First-principles data

hybrid DFT (HSE06) predicts that LiNbO3-type ZnSnO3 (R3c) has a calculated Eg^dir of 3.15 eV. Experimentally, it has a band gap of 3.4 eV.
r2SCAN+rVV10 predicts that the sodium bismuth magnesium oxide Na3BiMg2O6 (C2/m) has a theoretical density of 5.14 g/cm³, an energy above the convex hull of competing phases of -16 meV atom⁻¹ and an energy of cohesion of 4.30 eV per atom.